Simulation summary

Si on Al's site next to interstitial H in theta-Al2O3 (space group C2/m) (charge +1, spin 1/2, on the Al site with 4 O at a mean 1.77 Å, about C1 symmetry, nucleus: O with 3 Al at 1.76 to 1.86 Å, 2.27 Å from the atom with the most spin) was studied in DFT-HSE06 (remark: this charge is never the stable one), where its p-orbital spin population in the atom's PAW sphere equals 0.024 electrons. a 6-atom Mg nanocluster on the Si(100)-(2×1) surface whose dimer atoms are each terminated by one H (lowest-energy structure found, unreacted with the surface) was studied in r2SCAN+rVV10 (remark: this method missed its lab check; includes a change of depth between the clusters; a larger cell may hold a lower, longer shape; rests on an intact structure that is metastable against reacting with the surface), where its E_frag (4 + 2 atoms, fragments adsorbed) equals 0.69 eV and its E_frag (3 + 3 atoms, fragments adsorbed) equals 0.88 eV.